formula, symmetry, theory, result
SrTiSiO5, C2/c, r2SCAN, electronic part of the relative permittivity at the r²SCAN level 4.13
Cl3 Rb1, "I4/mcm, tetragonal", r2SCAN, total magnetic moment per atom 0.00 Bohr magnetons per atom